With DFT (r2SCAN), we obtain for the (103) surface of Ti2NiAl3 (P4/mmm) (no spin) an E_surf of 1.9 J/m^2.
Calculations on ordered In0.125Ga0.875N (Cm) with r2SCAN+rVV10 yield a formation energy of -0.6 eV per atom.
Calculations on BiSc6Se3 (P2_1/m) with DFT (r2SCAN) yield a net magnetic moment μ of 0.0 μB/atom.
With r2SCAN+rVV10, we obtain for cryolite-type Na3CuF6 (P2_1/c) a D_calc of 3.49 g/cc, an E_compound − E_competing phases of -58 meV per atom and an E_coh of 3.85 eV per atom.
With DD-r2SCANH with spin-orbit coupling, we obtain for AlGeSe (R-3m) a computed energy gap of 1.6 eV.
With DFT (r2SCAN), we obtain for AlWO4 (C2/m) a D_calc of 7.69 g/cc, an E_compound − E_competing phases of -16 meV per atom and an E_coh of 6.53 eV per atom. In experiments on it, the density is 7.69 g/cm³ (single crystal).
Calculations on B1 LuN with DFT (r2SCAN) yield a D_calc of 11.69 g/cc, an E_compound − E_competing phases of -723 meV per atom and an E_coh of 6.58 eV per atom. When LuN (Fm-3m) is measured, the density is 11.6 g/cm³ (cubic, 298 K).
Calculations on Mn2Ru7 (P-3m1) with DFT (r2SCAN) yield a net magnetic moment μ of 0.4 μB/atom.
With DFT (PBEsol), we obtain for ordered In0.5Al0.5O (R-3m) a B0 of 159 GPa.
With optB86b-vdW, we obtain for BiInSe3 (R-3m) a volume of 27 Å3/atom.
With DFT (r2SCAN), we obtain for DyBeGe (P-6m2) a volume of 18 Å3/atom.
With r2SCAN+rVV10, we obtain for a (1 1 0)-oriented surface of FeCrTeO6 (P4_2nm) a CBM depth below vacuum (semi-local functional) of 5.88 eV and a semilocal ionization energy of 6.82 eV.